DFT results

When ThCoSn [P4/nmm] is calculated with r2SCAN, the enthalpy of formation is -0.45 eV per atom.

When HgNi3XeO8 [R-3m] is calculated with r2SCAN+U, the enthalpy of formation is -0.34 eV per atom.

We ran r2SCAN+rVV10 on nickel polonide [P4/nmm] and found that its enthalpy of formation is 0.04 eV per atom.

We ran r2SCAN on Cu2IrO4 [P-1] and found that its enthalpy of formation is -0.70 eV per atom.